First-principles data

clean β-Si3N4(10-10) with an adsorbed O atom, adsorbate loading of 0.76 per nm²
functional: r²SCAN+rVV10
remark: not checked against measurements; a bond of the surface opens
adsorption energy E_ads (negative = exothermic): -6.70 eV
E(adsorbate/surface) − E(surface) − ½E(O2): -3.87 eV

Si2H6* on Br-precovered Mo(110), 5.3 Br nm⁻², in-plane cell area 1.12 nm²
functional: rev-vdW-DF2
remark: this method missed its lab check on clean surfaces; an adsorbed state may be short-lived; only a state on top of the layer, and a chemisorbed one may have been missed; it may split as it lands
E_ads (negative if bound): -0.31 eV

CO on the Si(100)-(2×1):Cl surface, one Cl on every dimer atom, adsorbed as the whole molecule, 0.85 per square nanometre
functional: CCSD(T)-corrected RPA+rSE//r²SCAN+rVV10
remark: not checked against measurements
adsorption energy E_ads (negative = exothermic): -0.10 eV

HCl adsorbed on bare C(100)-(2×1), symmetric-dimer reconstruction, adsorbed as the whole molecule, 0.99 per square nanometre
functional: RPA+rSE@PBEsol//r²SCAN+rVV10
remark: not checked against measurements; probably bound too strongly, as single excitations are large; at best metastable, as a reacted form is lower in r2SCAN+rVV10
adsorption energy E_ads (negative = exothermic): -0.12 eV

2,4-dimethyl-1,3-pentadiene adsorbed on hydroxylated α-Al2O3(0001), with 15.3 bridging OH per nm², adsorbed as the whole molecule, 0.73 per square nanometre
functional: HSE06-D3//r²SCAN+rVV10
remark: not checked against measurements
adsorption energy E_ads (negative = exothermic): -0.83 eV

HCHO adsorbed on Si-terminated MnP-type RhSi(011) (axes b < a < c)
functional: RPBE//rev-vdW-DF2
remark: the same calculation in rev-vdW-DF2 missed its lab check
E_ads (negative if bound): -0.96 eV
formation energy relative to CH4(g), H2O(g) and H2(g): 1.41 eV

adsorbed HfI4 on an unsupported MoS2 monolayer, adsorbed as the whole molecule, 0.72 per square nanometre
functional: HSE06-D3//r²SCAN+rVV10
remark: not checked against measurements
adsorption energy E_ads (negative = exothermic): -1.10 eV

F2 adsorbed on the hydroxylated monoclinic HfO2 (-111) surface (2.3 terminal OH/nm² and 2.3 bridging OH/nm²), adsorbed as the whole molecule, 0.76 per square nanometre
functional: HSE06-D3//r²SCAN+rVV10
remark: not checked against measurements; at best metastable, as a reacted form is lower in r2SCAN+rVV10
adsorption energy E_ads (negative = exothermic): 0.01 eV

SiHCl3 adsorbed on bare Cu(111), coverage 1.14 per nm², intact
functional: rev-vdW-DF2
remark: the same calculation in r2SCAN+rVV10 missed its lab check; at best metastable, as a reacted form is lower in r2SCAN+rVV10
adsorption energy E_ads (negative = exothermic): -0.37 eV

atomic O adsorbed on bare InP(110), coverage 0.68 per nm²
functional: ωB97M-V//r²SCAN+rVV10
remark: the same calculation in r2SCAN+rVV10 missed its lab check
adsorption energy E_ads (negative = exothermic): -4.19 eV
E(adsorbate/surface) − E(surface) − ½E(O2): -1.52 eV

α-cristobalite SiO2(101) with 4.9 NH2 per nm² and adsorbed AlCl3, adsorbed as the whole molecule, 0.61 per square nanometre
functional: HSE06-D3//r²SCAN+rVV10
remark: not checked against measurements; counts from the monomer, though the vapour can be largely dimers; the surface is metastable, as it has a lower form
adsorption energy E_ads (negative = exothermic): -2.44 eV

Ru(tmm)(CO)3 adsorbed on Ru(10-15), tmm: trimethylenemethane
functional: RPBE//rev-vdW-DF2
remark: the same calculation in rev-vdW-DF2 missed its lab check
E_ads (negative if bound): -2.24 eV
E_f (vs. Ru(s), CH4(g), H2O(g), H2(g)): 8.57 eV